First-principles data

* adsorbed cyclo-CCCH(O)CHCH on the (10-15) surface of ruthenium: r2SCAN+rVV10//rev-vdW-DF2 (remark: the same calculation in rev-vdW-DF2 missed its lab check) formation energy referenced to gas-phase H2O, CH4 and H2 5.55 eV
* O-site F dopant in a-InGaZnO4, at an O site originally bonded to In at 2.06 Å, Zn at 2.16 Å, In at 2.21 Å, In at 2.24 Å, Fermi level at the conduction band minimum, against ½F2 and ½O2: DD-PBE0 (remark: a learned potential made the glass; not checked against measurements; one site in one model; includes a lasting rearrangement of the glass) ΔEf (charge -1) 1.39 eV
* single Mo adatom on Mo(321) with F preadsorbed at 5.4 × 10¹⁴ atoms/cm², slab cell with a surface area of 1.11 nm²: RPBE//rev-vdW-DF2 (remark: the same calculation in rev-vdW-DF2 missed its lab check on clean surfaces) formation energy relative to Mo(s) 1.05 eV, adsorption energy penalty vs. the clean surface (positive = weaker binding) 0.55 eV